Computed values

When CH2C(O)CHCO(ads) → CH2C(CH)O(ads) + CO(ads) on Ru(0001) is calculated with r2SCAN+rVV10//rev-vdW-DF2 (remark: the same calculation in rev-vdW-DF2 missed its lab check), the forward activation barrier from the adsorbed reactant is 0.96 eV. We ran rev-vdW-DF2 on the reaction MoCp(CO)2(NO)* → MoCp(CO)(NO)* + CO* on Mo(321) precovered with 1.8 (Cp) per nm² (1.67 nm² surface supercell) (remark: this method missed its lab check on clean surfaces' barriers; an adsorbed state may be short-lived) and found that its forward activation barrier from the adsorbed reactant is 0.44 eV.